First-principles data

silicon-I, As–vacancy pair (E center) (AsSi–VSi), in its lowest form at each charge / HSEsol / (0/+1) donor level above the valence band 0.17 eV / dε(+1/0)/dP, referenced to the VBM -21 meV/GPa / pressure coefficient of E_C − ε(+1/0) 4 meV/GPa
anatase (titanium dioxide), Ti-site Fe (FeTi) / DD-RSH-CAM (remark: not converged with the cell's size; less sure for a partly filled d or f shell; a charge may not be stable; this method missed its lab check) / (−2/−1) double acceptor level above the valence band 4.11 eV / (−2/−1) double acceptor level below the conduction band 0.55 eV
interstitial Zn in amorphous ZrO2, mean over cells' lowest sites / DD-PBE0 on r²SCAN geometries (remark: not checked against measurements; a learned potential made the glass; charge or spin leaves the guest in some cells; a charge between them is left out, as it didn't stay on the guest) / (0/+2) transition level above the valence band 4.39 eV
zinc-blende SiGe (space group No. 216), germanium–silicon divacancy (VGe–VSi), an ordered alloy, in its lowest form at each charge / DD-r²SCAN (remark: the spin is unsure; one charge would lose its carrier to a band; not checked against measurements) / (−3/−2) triple acceptor level above the valence band 1.08 eV / dε(-2/-3)/dP, referenced to the VBM -45 meV/GPa / pressure coefficient of E_C − ε(-2/-3) 29 meV/GPa
zirconia (space group No. 137), Zr-site Li (LiZr) / DD-RSH-CAM / (−1/+2) transition level above the valence band 1.92 eV / (−1/+2) transition level below the conduction band 4.75 eV / (−3/−1) transition level above the valence band 2.49 eV / (−3/−1) transition level below the conduction band 4.17 eV
rock-salt magnesium oxide, Mg-site Ag (AgMg), in its lowest form at each charge / hybrid DFT (HSE06) (remark: not checked against measurements) / (−1/0) acceptor level above the valence band 2.64 eV / dε(0/-1)/dP, referenced to the VBM 27 meV/GPa / pressure coefficient of E_C − ε(0/-1) 38 meV/GPa
substitutional Os on the W site in freestanding 2H-WSe2 monolayer / dielectric-dependent range-separated hybrid r²SCAN (remark: such values missed their lab check) / (+1/+2) double donor level above the valence band 0.21 eV / (+1/+2) double donor level below the conduction band 2.36 eV / (+2/+1) charge transition level relative to the vacuum level -5.55 eV / (0/+1) donor level above the valence band 1.01 eV / (0/+1) donor level below the conduction band 1.57 eV / (+1/0) charge transition level relative to the vacuum level -4.76 eV
additional lanthanum atom in an amorphous SiBCN matrix containing 8% hydrogen, mean over cells' lowest sites / r²SCAN+rVV10 on r²SCAN geometries (remark: not checked against measurements; the glass is a bond-switching model; the guest binds to a flaw of the glass in some cells; a charge between them is left out, as it didn't stay on the guest) / (+1/+3) transition level above the valence band 0.53 eV